yttrium iron germanide YFe2Ge2 (space group I4/mmm, no. 139)
functional: vdW-DF-cx
remark: doubtful: it relaxed to a cell whose proportions differ from the given one's by over 8%
mean density of states in a window of roughly ±0.2 eV centred on EF: 0.984 states/eV per atom
spin polarization around the Fermi energy: -47.50 %
maximum local spin moment: 0.513 μB

cobalt platinum nickel silicide CoPtNi2Si4 (space group I4mm, no. 107), +1.2% biaxial strain parallel to (001)
functional: optB88-vdW
mean density of states in a window of roughly ±0.2 eV centred on EF: 0.374 states/eV per atom